formula; space group; system; theory; remark; result
monoclinic Sn2GeSi; No. 8; -; HSE06; doubtful: the average over energy may be far from the value at the Fermi level itself, and can even change the other way; density of states within about 0.4 eV of the Fermi level 0.018 states/eV per atom
tetragonal Ta8Nb; No. 139; neutral Nb on the Ta site (next to 8 Ta), 27-atom cell, Nb-rich growth conditions; PBEsol; -; formation energy -0.03 eV